Computed values

## monoclinic ordered W0.5Mo0.5Te2 (Cm), free-standing 2D crystal, 2 ML
DFT-HSE06 results
calculated band gap Eg: 1.42 eV

## trigonal ordered PtS0.4Se1.6 (P-3m1), Sb_{Se} defect (site 2 of 4), dopant: Sb, 3.12%
GFN1-xTB (tight binding) results
D(E) averaged from about 0.4 eV below to about 0.4 eV above EF: 0.332 states/eV per atom

## orthorhombic Ga2AlAs3 (Imm2)
DFT-r2SCAN results
calculated minimum direct band gap: 1.455 eV

## zinc-blende AlP (F-43m), (110) surface, 9.7 Å film
DFT-PBEsol results
electron affinity: 4.81 eV

## 3R-MoSSe (R3m), sheet, 1 layer
DFT (LDA) results
remark: doubtful: it includes the strain energy of another functional's geometry
ΔHf: -0.86 eV atom⁻¹

## monoclinic SnGeSeTe (Pm)
GLLB-SC results
calculated band gap Eg: 0.63 eV

## B2 KCl, S_{Cl} defect, site fraction 1/16
DFT-PBEsol results
net magnetic moment of the simulation cell (spin only): 0.997 μB
maximum atom-resolved spin moment: 0.458 μB

## monoclinic Mg2MnB6 (C2/m)
PET-OMat-S (machine-learned potential) results
lowest zone-center optical phonon frequency (negative if imaginary): 213.5 1/cm

## orthorhombic ordered Ge0.5Si0.5O2 (C222_1), (110)-oriented surface, slab thickness = 10.0 Å
MACE-MPA-0 (machine-learned potential) results
E_surf: 1.06 J m-2

## monoclinic MgZnSi2N4 (Pc), Va_{Si}^× defect (site 2 of 2), 32-site supercell
DFT-PBE results
remark: doubtful: the moment doesn't fit the electron count, so bands are partly filled on this k-mesh
net magnetic moment of the simulation cell (spin only): 2.791 μB
maximum atom-resolved spin moment: 0.489 μB

## t-ZrO2, Nb_{Zr} defect, site fraction 1/8
DFT-PBE results
remark: doubtful
maximum atom-resolved spin moment: 0.726 μB

## NbZn3, (111)-oriented slab, ~9 Å thick, outermost Zn replaced by Cd
DFT (LDA) results
D(E) averaged from about 0.2 eV below to about 0.2 eV above EF: 0.724 states/eV per atom

## Sb8S6Te5Se (Pm)
PBE+D3(BJ) results
hole effective mass (harmonic mean over directions): 0.287 m₀
ΔH_mix relative to Sb4S3Se3 (P21/m) and Sb4S3Te3 (P21/m): 4.875 meV per atom

## SnGe4Te5 (R3m), I substituting for Te (site 4 of 5), 6.67% I
r2SCAN+rVV10 results
calculated largest gap near EF: 0.314 eV
calculated occupied-unoccupied gap: 0.000 eV

## rhombohedral Cd2AsCl (R3m), (11-20)-oriented surface, slab thickness = 8.8 Å
PBE+D3(BJ) results
electron affinity: 4.30 eV

## Co2GaAs, (001)-oriented slab, ~9 Å thick, indexed on the ordered crystal's axes, outermost Co replaced by Pt
DFT-PBE results
remark: doubtful
work function Φ: 4.81 eV

## monoclinic ordered Ta0.5Nb0.5P (C2)
DFT-PBE results
average distance from P to its 6 nearest neighbors: 2.542 angstrom

## monoclinic Ti4MoN5 (C2/m), (100)-oriented surface, slab thickness = 17.2 Å
DFT-PBEsol results
D(E) averaged from about 0.2 eV below to about 0.2 eV above EF: 0.383 states/eV per atom

## ZrVC2 (P4/mmm), B substituting for C (next to 4 V and 2 Zr), 1 in 16
DFT (LDA) results
energy of substitution: -0.07 eV

## SnSSe (P3m1), neutral Se vacancy (site 2 of 2), 24-atom cell
vdW-DF results
calculated occupied-unoccupied gap: 0.061 eV

## orthorhombic CsRbPt3S4 (Fmm2)
DFT-PBEsol results
static relative permittivity: 10.2

## SiO2 (P6222)
DFT-r2SCAN results
ΔHf: -3.01 eV atom⁻¹
lab value: SiO2 (alpha quartz, P3121): formation enthalpy = -910.7 kJ/mol (single crystal, 298.15 K)

## orthorhombic Pb3SSeTe (Imm2), (010)-oriented surface, slab thickness = 12.6 Å
DFT-PBE results
E_surf: 0.09 J m-2

## rhombohedral ordered ZnS0.5Se0.5 (R3m), (11-20)-oriented surface, slab thickness = 5.9 Å
DFT-HSE06 results
electron affinity: 3.31 eV